DFT results

Compound  Case  Functional  Remark  Result
Y substituting for Hf in a TiN(001)/monoclinic HfO2(010)/TiN(001) stack carrying 3.7 extra O atoms per nm²  site 2.8 Å from the electrode's outer plane (interface 1), 6 O neighbours, 9.4×10¹³ /cm²  r2SCAN  one site in one model; not checked against measurements  E_f(EF = EF,electrode) relative to hcp Y and hcp Hf -0.36 eV
substitutional Al_Hf in an a-HfO2/a-SiO2 stack between TiN(001) electrodes with an O excess of 1.7 nm⁻²  9.3 Å from the electrode's outer plane at interface 1 (with the amorphous HfO2) and 2.9 Å from the boundary between the oxides, in the amorphous HfO2, at a site bonded to 7 O, 8.6×10¹³ per cm²  r2SCAN  one site in one model; includes a wider rearrangement of the stack; not checked against measurements  E_form at the electrode's EF, chemical potentials from fcc Al and hcp Hf 0.37 eV
V_O in TaN(001)/a-SiO2/TaN(001) with 4.0 additional O/nm²  interface #2, 5.8 Å from the electrode's outermost atomic layer, in amorphous SiO2, CN = 2 (Si), 8.0×10¹³/cm²  HSE06  one site in one model; not checked against measurements  defect formation energy, EF set by the metal electrode, μ from the total energy of the O2 molecule 4.87 eV; gettering energy of this site's O into interior interstitial sites of the electrode (negative = favorable) 4.17 eV; O scavenging energy with this site's O substituting at an already empty N site in the electrode (negative = energy gain) 3.84 eV; ΔE_seg of O from this site to the nearer interface (negative = favourable) 1.56 eV
substitutional Si at the Zr site in an amorphous ZrO2 stack between TiN(001) electrodes with 5.2 extra O/nm²  distance to the outermost electrode plane 2.5 Å, interface 1, neighbours: 1 N, 6 O, sheet density 8.6×10¹³ cm⁻²  HSE06  one site in one model; includes a wider rearrangement of the stack; a hybrid's energy for a metal is a doubtful reference; not checked against measurements  ΔEf at EF = EF(electrode), w.r.t. Si and hcp-Zr 2.87 eV